Q: What does WC give for In2AlGaPAs3 [Pmm2]?
A: The volume is 25 Å3/atom.

Task: estimate the optB88-vdW result for InGeTe2 [R-3m] (+1% [1-100] uniaxial strain).
Answer: volume 29 Å3/atom